1. Fe3Pt4Cu in P4/mmm, tetragonal: LDA DOS near E_F (about ±0.4 eV) 0.802 states/eV per atom, electron spin polarization in an energy window around E_F -20.31 %, largest on-site spin moment 2.837 μ_B